Computed values

We ran r²SCAN on a Ge-for-Al substitution paired with an O self-interstitial (Ge_Al–O_i) in alpha-aluminium oxide in R-3c, No. 167 (net charge -3 e) and found that its net atomic charge from Bader analysis for one O atom 0.4 Å from the center of the defect is -1.59 e, its average Bader charge of 2 Al atoms 1.7 Å from the defect center is 2.52 e, its net atomic charge from Bader analysis for one O atom 1.8 Å from the center of the defect is -1.66 e, its net atomic charge from Bader analysis for one Al atom 2.0 Å from the center of the defect is 2.52 e, its net atomic charge from Bader analysis for one O atom 2.3 Å from the center of the defect is -1.61 e and its net atomic charge from Bader analysis for one O atom 2.5 Å from the center of the defect is -1.68 e.